Computed values

[r²SCAN] Sc3RuC4 (Immm): shear modulus G = 120 GPa, Young's modulus of elasticity = 299 GPa
[r²SCAN] Nb3Au (P4/mmm): shear modulus G = 49 GPa, Young's modulus of elasticity = 134 GPa
[r²SCAN+rVV10] Mg2IrGa (P63/mmc): shear modulus G = 45 GPa, Young's modulus of elasticity = 117 GPa
[r²SCAN] ordered BeSe0.75S0.25 (Pmn21): shear modulus G = 59 GPa, Young's modulus of elasticity = 143 GPa
[r²SCAN] MnAl30SiO48 (P1): shear modulus G = 157 GPa, Young's modulus of elasticity = 389 GPa
[r²SCAN+rVV10] Tl4HfSe4 (P-1): shear modulus G = 14 GPa, Young's modulus of elasticity = 36 GPa
[r²SCAN+rVV10] CsHf3ZrN5 (P63mc): shear modulus G = 103 GPa, Young's modulus of elasticity = 258 GPa
[r²SCAN] BaW30Al4Ge2B32 (Cmmm): shear modulus G = 135 GPa, Young's modulus of elasticity = 332 GPa
[PBEsol] KZr5Se6 (P-6m2): shear modulus G = 56 GPa, Young's modulus of elasticity = 139 GPa
[r²SCAN] Y4ThN5 (I4/m): shear modulus G = 114 GPa, Young's modulus of elasticity = 280 GPa
[r²SCAN+rVV10] Ba5P9 (Fdd2): shear modulus G = 21 GPa, Young's modulus of elasticity = 53 GPa
[r²SCAN+rVV10] Cs2PtTe2S (P-1): shear modulus G = 7 GPa, Young's modulus of elasticity = 19 GPa
[r²SCAN] NaGaSi2O6 (Pbca): shear modulus G = 78 GPa, Young's modulus of elasticity = 196 GPa
[r²SCAN] Pd5PtSnSi2 (Pm): shear modulus G = 50 GPa, Young's modulus of elasticity = 138 GPa
[r²SCAN] L21 LaAg2In: shear modulus G = 21 GPa, Young's modulus of elasticity = 56 GPa
[r²SCAN] spinel CdAl2S4: shear modulus G = 36 GPa, Young's modulus of elasticity = 96 GPa
[r²SCAN+rVV10] Sr2SF2 (I4/mmm): shear modulus G = 26 GPa, Young's modulus of elasticity = 68 GPa
[r²SCAN] TiWFe4BeSi (I41md): shear modulus G = 159 GPa, Young's modulus of elasticity = 396 GPa
[r²SCAN] TaW3 (Immm): shear modulus G = 131 GPa, Young's modulus of elasticity = 341 GPa
[r²SCAN] Co3Ni2AuTe2 (P3m1): shear modulus G = 8 GPa, Young's modulus of elasticity = 22 GPa
[r²SCAN+rVV10] Ag2HgSnTe4 (I-42m): shear modulus G = 13 GPa, Young's modulus of elasticity = 34 GPa
[r²SCAN+rVV10] Ba2ThSn2P4 (P-3m1): shear modulus G = 37 GPa, Young's modulus of elasticity = 91 GPa
[r²SCAN] Li2Au3 (P4132): shear modulus G = 23 GPa, Young's modulus of elasticity = 64 GPa
[r²SCAN] Gd2UO6 (P-3m1): shear modulus G = 76 GPa, Young's modulus of elasticity = 200 GPa
[r²SCAN] TaNb5C6 (C2/m): shear modulus G = 217 GPa, Young's modulus of elasticity = 530 GPa
[r²SCAN+U] ScV3O9 (C2/m): shear modulus G = 43 GPa, Young's modulus of elasticity = 107 GPa
[r²SCAN] Y2Ni2Sn (Immm): shear modulus G = 34 GPa, Young's modulus of elasticity = 91 GPa
[r²SCAN] GeNb6O16 (P-1): shear modulus G = 61 GPa, Young's modulus of elasticity = 156 GPa
[r²SCAN] Ta12InGa3SnC8 (P3m1): shear modulus G = 130 GPa, Young's modulus of elasticity = 323 GPa
[r²SCAN] Cs2GaAlSe4 (C2): shear modulus G = 7 GPa, Young's modulus of elasticity = 18 GPa
[r²SCAN] KScO2 (R-3m): shear modulus G = 69 GPa, Young's modulus of elasticity = 172 GPa
[r²SCAN] PtCuAl4 (P4/mmm): shear modulus G = 53 GPa, Young's modulus of elasticity = 138 GPa